DFT results

Formula  Case  Theory  Remark  Core-level V 2p3/2 binding-energy shift (relative to V bonded to 4 O in gaseous VO(OiPr)3) [eV]  Final-state (screening) part of the V 2p3/2 shift (relative to V bonded to 4 O in gaseous VO(OiPr)3) [eV]
silicon (100) surface in the 2×1 reconstruction with one hydrogen atom bonded to each dimer atom  V atom (in C6H14O3V; bonded to 3 O, and to Si of the surface) of the adsorbed product of the step Si-H* + VO(OiPr)3 → Si-VO(OiPr)2* + iPrOH, coverage 0.85 per nm²  r2SCAN ΔSCF on r2SCAN+rVV10 geometries  not checked against measurements; the product may have lower forms; less sure, as electrons probably drifted into a level that the hole pulls down; less sure for a transition metal in a compound  -2.10  -2.15